First-principles data

Compound, Space group, Method, Independent-particle birefringence Δn in the long-wavelength limit, Independent-particle refractive index in the long-wavelength limit
zirconium(III) iodide, "Pmmn, orthorhombic", "r2SCAN+rVV10 with independent particles and HSE06's gap, at long wavelengths", 1.082, 2.70
Ga2Ge2SeTe, "R3m, rhombohedral", "r2SCAN+D4 with independent particles and HSE06's gap, at long wavelengths", 0.005, 3.17
AsFI6Mg2, "P-1, triclinic", "r2SCAN with independent particles and HSE06's gap, at long wavelengths", 0.142, 2.19
copper(I) ferrite, "I-4m2, tetragonal", "r2SCAN+U with independent particles and r2SCAN+U's gap, at long wavelengths", 0.064, 2.41
Cl2P4SeSi, "P21/c, monoclinic", "r2SCAN with independent particles and HSE06's gap, at long wavelengths", 0.516, 2.42
technetium(III) bromide, "Pmmn, orthorhombic", "r2SCAN+rVV10 with independent particles and HSE06's gap, at long wavelengths", 0.684, 2.54
YSiS3, R-3, "r2SCAN with independent particles and HSE06's gap, at long wavelengths", 0.227, 2.31
Hg2Mo2O7, "P-1, triclinic", "r2SCAN with independent particles and HSE06's gap, at long wavelengths", 0.386, 2.38
zinc blende Ge0.5Si0.5, "F-43m, cubic", "r2SCAN with independent particles and G0W0's gap, at long wavelengths", 0.000, 3.44
CuLuO3, "Ama2, orthorhombic", "r2SCAN+U with independent particles and r2SCAN+U's gap, at long wavelengths", 0.612, 2.79
Cl8S3SeSn2Zn4, "P2/c, monoclinic", "r2SCAN+rVV10 with independent particles and HSE06's gap, at long wavelengths", 0.027, 2.02